Computed values

We ran LDA on MnAu4 (space group I4/m) (remark: doubtful: it relaxed to a cell whose proportions differ from the given one's by over 8%) and found that its cell volume per atom is 16 Å3/atom.